Simulation summary

Crystal	Space group	Case	Theory	Remark	Result	measured
WSiC2	P3m1	-	GGA-PBEsol	-	average DOS within approximately ±0.2 eV of the Fermi level 0.269 states/eV per atom; mean Fermi velocity ⟨vF⟩ 4.605 10⁵ m/s; Voigt–Reuss–Hill shear modulus 110.8 GPa; Hill Young's modulus EH 287.1 GPa; elastic constant C11 412.3 GPa; elastic constant C12 136.5 GPa	-
zinc-blende AlP	F-43m	(110) surface, 9.7 Å film	PBE+D3(BJ)	-	theoretical minimum direct band gap 1.308 eV	bulk AlP (F-43m): smallest direct gap = 3.62 eV
TaNbSe3	P21/m	(010) surface, 6.9 Å film	GGA-PBE	-	theoretical band gap 0.00 eV	-
Mn2ZnS3 (001)	Immm	10.7 Å thin film	HSE03	not the ground state	magnetic moment 1.67 μB per atom	-